Simulation summary

DFT-HSE06 gives η-Hf3N2 (R-3m) a density of states within about 0.2 eV of the Fermi level of 0.201 states/eV per atom.